Calculated properties

HISS gives near-interface N_O with added F in a-SiO₂/a-InGaZnO₄ (model 2) (1.5 angstroms inside the InGaZnO₄ (amorphous) from interface 1) (remark: one site in one model; includes a wider rearrangement of the stack; an unsure charge correction; the same calculation in HSE06 missed its lab check) a thermodynamic charge-state transition energy (+3/+2) measured from the valence band top of amorphous InGaZnO₄ of 1.45 eV.
r²SCAN predicts that interstitial O near the interface of amorphous Al2O3 on amorphous InGaZnO4 (0.8 Å into the amorphous InGaZnO4 from interface 1, bonded to 1 O at charge +2, bonded to 1 Al + 1 Ga + 1 Zn at charge -2) (remark: one site in one model; a metastable level in HSE06; the glass itself may hold the carrier; the same calculation in HSE06 missed its lab check) has a thermodynamic charge-state transition energy (+1/0) measured from the valence band top of amorphous InGaZnO₄ of 0.72 eV.